DFT results

## N substituting for O together with added H near the amorphous SiO₂/amorphous InGaZnO₄ interface (structural model 2), 1.5 Å into the amorphous InGaZnO4 from interface 1
r2SCAN meta-GGA results
remark: one site in one model; the defect moves or rebonds away from this site; an unsure charge correction; not checked against measurements
binding energy (positive if bound) relative to a free H atom (Fermi level at mid-gap of amorphous InGaZnO4): 3.78 eV

## P on Si's site with added H near the interface of nitrided SiO2 on the polar faces of 4H-SiC, 3.3 Å into the 4H-SiC from interface 1, the Si face, (0001), of 4H-SiC against nitrided SiO2
HSE06 hybrid DFT results
remark: one site in one model; not checked against measurements
binding energy (positive if bound) relative to a free H atom (charge +1 before and after): 0.67 eV